hexagonal ordered Si₀.₅Ge₀.₅ (space group P6₃/mmc, No. 194) by r²SCAN+rVV10 => E_form 0.45 eV/atom
tetragonal zirconium oxide sulfide (space group P4/nmm, No. 129), +3% uniaxial deformation along [110] by GGA-PBEsol => a 3.612 angstrom, unit cell dimension c 6.274 angstrom, calculated density 5.654 g/cc, mean distance to the closest neighbouring atom 2.357 angstrom, shortest S–neighbor distance in the first coordination shell 2.700 angstrom, d_max from S to its first coordination shell 3.046 angstrom [lab value: unstrained ZrOS (phase not stated): density = 4.87 g/cm³]
trigonal ordered LiGa₀.₅Al₀.₅O₂ (space group P-3m1, No. 164) by MACE-MPA-0 (machine-learned potential) => softest optical mode frequency at q = 0 (negative if unstable) -207.4 cm^-1
gallium monotelluride, ultrathin sheet, in-plane uniaxial ε = +2%, ⊥ shortest lattice translation by GGA-PBEsol => VBM depth below vacuum 5.32 eV
monoclinic chromium tin oxide (Cr₃SnO₈) (space group C2/m, No. 12), +1.5% biaxial strain parallel to (001) by LDA => d_max from Cr to its first coordination shell 1.947 angstrom, strain perpendicular to the (001) plane -1.927 %
monoclinic ZrSnS₂Se₂ (space group C2, No. 5), -1.5% uniaxial deformation along [010] by GGA-PBE => d_max from Se to its first coordination shell 2.566 angstrom, mean transverse strain ε_trans 0.824 %
rhombohedral Cs₂SnBr₃I₃ (space group R3m, No. 160), -2% biaxial strain parallel to (11-20) by r²SCAN => directional harmonic mean hole mass ⟨1/m_h*⟩⁻¹ 0.804 m₀, strain energy 2.524 meV atom⁻¹, mean in-plane normal stress in the tension-positive convention -0.457 GPa
trigonal ordered Sn₀.₇₅Si₀.₂₅ (space group P3m1, No. 156) by PBE+D3 => E_form 0.15 eV/atom